## monoclinic cobalt neptunium chloride Co2NpCl8 (C2/c)
r2SCAN+U+rVV10 results
energy above the convex hull: 42 meV/atom
ρ_calc: 4.19 g/cm^3
formation energy E_f calculated with spin–orbit coupling (SOC): -1.478 eV per atom

## tetragonal yttrium indium arsenide Y5In2As (I4/mcm)
r2SCAN meta-GGA results
cell volume per atom: 27 Å³ per atom

## 2H-VTe2 (P63/mmc)
r2SCAN+rVV10 results
g(EF): 0.36 per eV per atom

## monoclinic manganese niobium vanadium oxide Mn2Nb3VO12 (Pc)
r2SCAN+U results
electron DOS effective mass: 11 mₑ
effective density of states in the conduction band at 300 K: 8.8e+20 cm⁻³
energy difference from the first conduction band to the next with the same spin: 0.00 eV
energy offset to the CBM of the other spin channel: 0.31 eV
hole effective mass mp*: 8.6 mₑ
m*_DOS,h: 7.4 mₑ

## BaAu3As (I4mm)
r2SCAN meta-GGA results
Fermi-level density of states g(EF) in the presence of SOC: 0.32 per eV per atom

## MgHfCo4 (F-43m)
r2SCAN with spin–orbit coupling results
spin-only magnetisation: 0.78 T

## orthorhombic iron gallium germanide Fe8GaGe2 (Immm)
r2SCAN meta-GGA results
average QTAIM charge of Fe: 0.13 e
average QTAIM charge of Ga: -0.09 e
average QTAIM charge of Ge: -0.47 e

## tetragonal intermetallic Zn11Sn (I41/amd)
r2SCAN meta-GGA results
unscreened plasma energy of the conduction electrons: 5.19 eV
lowest principal unscreened plasma frequency: 5.02 eV
lowest-energy plasmon: 12.60 eV
plasmonic FOM (−Re ε/Im ε) at 633 nm: 1.1
solar absorptance αs (opaque): 18 %
T_vis of a 10 nm film: 8 %

## trigonal potassium lithium copper fluoride K3Li2CuF9 (P-3m1)
HSE06 hybrid DFT results
calculated band gap Eg: 0.0 eV

## rhombohedral cesium potassium indium bromide CsK2InBr6 (R3)
HSE06 hybrid DFT results
calculated min. direct gap: 4.24 eV
calculated band gap with SOC: 4.02 eV

## monoclinic manganese indium chloride MnInCl6 (C2)
r2SCAN+U+rVV10 results
hole effective mass along a direction 11° from [101]: 1.2 mₑ
hole mass along the b-axis: 2.5 mₑ
hole effective mass along a direction 10° from [10−1]: 40 mₑ

## tetragonal strontium palladium germanide SrPd9Ge2 (I41/amd)
r2SCAN meta-GGA results
average QTAIM charge of Sr: 1.46 e
average QTAIM charge of Pd: -0.27 e
average QTAIM charge of Ge: 0.47 e

## tetragonal magnesium ruthenium germanide MgRuGe (I4mm)
r2SCAN meta-GGA results
reflectance (λ = 450 nm): 52 %
reflectance (λ = 550 nm): 49 %
reflectance (λ = 633 nm): 48 %
reflectance (λ = 650 nm): 49 %

## Sc4Pt5Cu (P4/mmm)
r2SCAN meta-GGA results
remark: metallic, and in good metals electrons carry most of the heat
Pugh's ratio B/G: 2.86
longitudinal sound velocity: 4.40 km/s
sound velocity vT (shear mode): 2.15 km/s
Debye sound velocity vD: 2.42 km/s
Debye temperature: 281 K
minimum lattice thermal conductivity: 0.74 W/m-K

## V(C4O4)F·2H2O (P21/c)
r2SCAN+U+rVV10 shifted to the HSE06 gap results
long-wavelength refractive index: 1.79
ε_inf: 3.22
real refractive index (589 nm): 1.85
optical birefringence (λ → ∞): 0.432
Δn at 589 nm: 0.500
Abbe number: 18

## orthorhombic intermetallic VCo6Ga5 (Cmmm)
r2SCAN meta-GGA results
E_form: -0.2 eV per atom

## orthorhombic yttrium nickel carbide Y2NiC4 (Ibam)
r2SCAN meta-GGA results
cell volume per atom: 13 Å³ per atom

## hexagonal titanium zinc telluride Ti6ZnTe2 (P-62m)
r2SCAN meta-GGA results
interband contribution to ε2 at 3 eV: 13
interband contribution to ε2 at 5 eV: 8.3

## triclinic RbSb2S4 (P-1)
r2SCAN+rVV10 results
electron effective mass in a direction tilted 17 degrees from the a axis: 0.23 mₑ
electron effective mass at 3° from [011]: 1.5 mₑ
electron effective mass at 27° from [1−11]: 2.2 mₑ

## hexagonal iridium zinc germanide IrZn2Ge (P63/mmc)
r2SCAN meta-GGA results
C11: 277 GPa
C12: 186 GPa
C13: 55.5 GPa
C33: 257 GPa
C44: 46.1 GPa

## orthorhombic scandium indium bismuth oxide Sc4InBiO (Cmcm)
r2SCAN meta-GGA results
plasma energy: 2.10 eV
√⟨v_F²⟩: 2.70 ×10⁵ m/s
λ × ρ0: 31.6 ×10⁻¹⁶ Ω m²
minimum plasma energy ħω_p: 1.88 eV
maximum plasma frequency: 2.27 eV
ρ0λ along the best axis: 27.7 ×10⁻¹⁶ Ω m²

## monoclinic cesium lanthanum actinium oxide Cs2LaAcO4 (P2/m)
r2SCAN meta-GGA results
hole mass along the b-axis: 1.1 mₑ
hole effective mass mh* at 12° from the (100) normal: 1.1 mₑ
effective hole mass along a direction tilted 12° from the c axis: 2.3 mₑ

## monoclinic scandium zirconium niobium nitride Sc3Zr2NbN6 (C2/m)
r2SCAN meta-GGA results
real part ε1 of the complex permittivity for 633 nm light: -7.8
imaginary permittivity ε″ at 633 nm: 3.9

## hexagonal intermetallic LaMg3Pd2 (P6/mmm)
r2SCAN meta-GGA results
unscreened plasma energy of the conduction electrons: 4.33 eV
lowest principal unscreened plasma frequency: 3.46 eV
lowest-energy plasmon: 7.93 eV
plasmonic FOM (−Re ε/Im ε) at 633 nm: 0.98
solar absorptance αs (opaque): 34 %
T_vis of a 10 nm film: 45 %